{"formula": "Hf–O bond cleavage in HfF3-OHf(OH)3 (a cluster model of HfO2) by HF together with H3O⁺ in aqueous solution", "case": "3 extra explicit H2O, [preassociated etchant] = 1 M, via initial coordination of the entering group to the metal", "xc": "ωB97M-V/SMD//B3LYP-D4", "remark": "this method missed its lab check; the metal has fewer neighbors than in many solids, so may react far more easily than its film; the metal may hold too few waters; ωB97M-V's barriers on metals are below measured ones; forms with a further bridge, which can be much lower, were left out", "Gibbs energy barrier at 25 °C (largest rise from the reactants or any minimum reached first) [kJ/mol]": 44.3, "log10 of the Eyring rate per bond in s⁻¹ (25 °C, 1 mol/L of preassociated etchant)": 5.0}
{"formula": "reaction Ru(C6H6)* + O* → Ru(cyclo[CCHCHCHCHCH])* + OH* on Ru(0001)", "xc": "harmonic transition-state theory on optB88-vdW//rev-vdW-DF2", "remark": "the same calculation in rev-vdW-DF2 missed its lab check on barriers; an adsorbate's ring lies on the surface, and has nearly left its metal", "log10 of the backward rate constant in s⁻¹ (300 °C, per site at unit coverages)": 3.3}
{"formula": "clean Al(100) surface after addition of 0.8 O/nm²", "case": "recoil ejection of O from the surface, O recoil perpendicular to and away from the surface, outermost site, 3 O–Al surface bonds, cell area 1.27 nm², 0 K", "xc": "r2SCAN", "remark": "this method missed its lab check on differences between elements' cohesive energies", "frozen-atom removal energy (to take neutral O far away with every atom frozen) [eV]": 7.44}
{"formula": "gallium nitride (GaN)", "case": "F-for-N substitution complexed with an In-for-Ga substitution, charge +2, Cs symmetry, atom: the defect's F, with 3 Ga and 1 In as neighbours", "xc": "PBEsol at r2SCAN's lattice", "single-atom (Einstein) wavenumber (stiffest axis, with all other atoms held, 72-site cell, one k-point) [cm-1]": 287}
{"formula": "adsorbed NO on the Al/Ru-terminated (110) surface of RuAl", "case": "simulation cell of 1.01 nm² in the surface plane", "xc": "r2SCAN+rVV10//rev-vdW-DF2", "remark": "not checked against measurements; the slab's lower magnetic state isn't used", "mean adsorption energy per adsorbate (negative if bound) (13.8 per nm²) [eV]": -2.00}
{"formula": "CH3CH2CH2CH3 adsorbed on Co/Si-terminated CoSi2(110)", "xc": "rev-vdW-DF2", "remark": "this method missed its lab check", "adsorption energy (negative if bound) [eV]": -0.45, "formation energy (against CH4(g) and H2(g)) [eV]": 1.51}
{"formula": "Ge-centred dangling bond with Si₂Ge back-bonds near the SiO2/Si0.25Ge0.75(001) interface with Si0.25Ge0.75 at its own relaxed lattice constant", "case": "0.9 Å into the Si0.25Ge0.75 from interface 1, total charge 0, reaction: Ge-H + HF → Ge-F + H2", "xc": "RPBE + transition-state theory with a kT/h prefactor", "remark": "one path at one site in one model; an end point may not be fully relaxed; not checked against measurements", "log10 of the zero-point-corrected forward rate per second (at 125 °C)": -6.6, "log10 of the zero-point-corrected forward rate per second (at 400 °C)": 1.6, "log10 of the zero-point-corrected reverse rate per second (at 125 °C)": 2.6, "log10 of the zero-point-corrected reverse rate per second (at 400 °C)": 7.0}
{"formula": "zircon-type ZrSiO4", "case": "La-for-Zr substitution complexed with H in an interstitial position, charge state -1, total spin 1/2, approximate point group C1", "xc": "DD-PBE0 on HSE06 geometries", "remark": "this charge is never the stable one", "net spin on all the H atoms [electrons]": 0.02, "net spin on all the La atoms [electrons]": 0.00, "net spin on all the O atoms [electrons]": 0.21, "net spin on all the Si atoms [electrons]": 0.02, "net spin on all the Zr atoms [electrons]": 0.75}
{"formula": "silicon carbide (SiC)", "sg": "F-43m", "case": "interstitial aluminum at the 90° Shockley partial with an silicon core, Burgers vector 1/6⟨112⟩, line along ⟨110⟩, glide plane (111), core structure: glide set, with the double-period reconstruction, one defect per 12.3 Å of line", "xc": "r2SCAN", "distance from Al to its nearest atom (at the core, charge +3) [Å]": 1.99, "Löwdin charge of Al (at the core, charge +3) [e]": 0.88, "distance of its best site from the core's centre (charge +3) [Å]": 1.0, "excess Voronoi volume of its best site in the clean core (charge +3) [%]": 5.1}
{"formula": "hexagonal La2O3", "sg": "P-3m1", "case": "Ni on La's site, net spin 3 μB at charge 0 and 2 μB at charge -1", "xc": "HISS", "remark": "the carrier changes its orbital on the way; the host also self-traps holes; from an extrapolated curve; such barriers missed their lab check, and real ones can be far lower", "classical capture barrier from the configuration-coordinate curves (hole capture at charge -1) [eV]": 0.03}
{"formula": "rutile tin dioxide", "sg": "P42/mnm", "case": "Ga-for-Sn substitution complexed with a Ta-for-Sn substitution, charge +1, spin 1/2, about Cs symmetry, nucleus: Sn with 6 O at 2.03 to 2.21 Å, 2.21 Å from the atom with the most spin", "xc": "r2SCAN on HSE06 geometries", "remark": "the isotropic part lacks core polarization", "isotropic ¹¹⁹Sn hyperfine coupling a [MHz]": 114, "axial ¹¹⁹Sn hyperfine coupling b (A∥ = a + 2b) [MHz]": 5.60}
{"formula": "NiF2 surface with (110) orientation", "case": "reaction Ni* + 2 F* + 2 Hhfac(g) → Ni vacancy + Ni(hfac)2(g) + 2 HF(g) at a top Ni atom (originally bonded to 5 F), lateral cell area of 1.20 nm²", "xc": "HSE06-D3(BJ)//r2SCAN+rVV10", "remark": "r2SCAN+rVV10 missed its lab check on which materials etch; a structure isn't fully relaxed; another spin state is close in energy", "overall reaction energy per atom removed [eV]": 3.47}